amorphous phase of In-Ga-Zn-O with 1:2:1 cation stoichiometry, In atom (bonded to 4 O; to 5 O without the defect; 3.68 Å from the defect) at interstitial H (charge +1; as a hydroxyl; nearest metals Ga at 2.5 Å, In at 2.7 Å, Zn at 2.7 Å, In at 2.9 Å and Ga at 2.9 Å); r2SCAN meta-GGA (remark: not checked against measurements; a learned potential made the glass; without the cell's charged background, about 0.2 eV higher per unit of positive charge; with the core hole its sign may differ); initial-state ΔBE(In 1s) vs. the In mean in the defect-free film 0.29 eV; initial-state In 1s core-level binding energy shift relative to the same atom in the defect-free structure 0.18 eV
amorphous Al2O3 with 7.2 OH/nm², reaction CHO2* + H* → H2 + CO2* at a full inhibitor layer of HCOOH (bound by HCOOH + OH* → CHO2* + H2O; 4.5 per nm²), supercell area of 1.11 nm²; transition-state theory on ωB97M-V//r2SCAN+rVV10 (remark: r2SCAN+rVV10 missed its lab check on layers' densities and losses; one patch of a glass that a learned potential made; the initial surface has a lower form; the slab has a lower form; with estimated vibrations); log10 k_fwd (k_fwd in s⁻¹) at 250 °C -7.5